DFT results

An In-on-Cd substitution (In_{Cd}) in MgCd3O4 (magnesium cadmium oxide) (space group Pmmm) (2t site, fractional coordinates (0.5, 0.5, 0.24)) was studied in HSE06 (remark: further charges may be stable), where its trap level Et − Ev (+1/0) equals 1.29 eV and its trap depth Ec − Et (+1/0) equals 0.00 eV.